Computed values

Compound	System	Method	Remark	Result
c-boron nitride	Cr interstitial (Cr_{i})	HSE06 hybrid DFT	a lower state may be missing; less sure for a partly filled d or f shell; the host's gap may be too narrow; this method missed its lab check	trap level E_t − E_v (2+/+) 1.46 eV; trap depth E_c − E_t (2+/+) 4.33 eV; trap level E_t − E_v (+/0) 3.00 eV; trap depth E_c − E_t (+/0) 2.79 eV
a-SiO2 with an OH site density of 4.1 sites/nm²	reaction [C4H11O2Si]* + Ru(tmm)(CO)3 → [C4H11O2Si]Ru(tmm)(CO)2* + CO (Ru(tmm)(CO)3 = tricarbonyl(trimethylenemethane)ruthenium) at a full inhibitor layer of butyltrihydroxysilane (bound by Si(nBu)(OH)3 + H* → SiC4H11O2* + H2O; 2.8 per nm²), less one molecule per cell,, cell footprint 1.45 nm², gas pressure set to 10 Pa	transition-state theory on ωB97M-V//r²SCAN+rVV10	not checked against measurements; from a constrained structure, not a true saddle; one patch of a glass that a learned potential made; the slab has a lower form; with estimated vibrations	lg(r_net / s⁻¹) per site, competing pathways excluded, T = 150 °C -15.7; lg(r_net / s⁻¹) per site, competing pathways excluded, T = 250 °C -13.0; lg(r_net / s⁻¹) per site, competing pathways excluded, T = 350 °C -11.2
cubic rock salt AlN:O (O on 6.25% of anion sites) with compensating cation vacancies on 2.08% of cation sites	supercell of Al47N45O3, σ_ij = 0 for all components	r²SCAN+rVV10	-	effective coordination number of Al 6.0; average bond length of Al 2.011 Å; effective coordination number of N 5.9; average bond length of N 2.012 Å; effective coordination number of O 4.9; average bond length of O 2.002 Å
gaseous Co(CO)(NO)(OH2)	name: aqua(carbonyl)(nitrosyl)cobalt	B2GP-PLYP-D3(BJ)//ωB97X-D3(BJ)	not checked against measurements; an electronic state is unsure	adiabatic IP 7.08 eV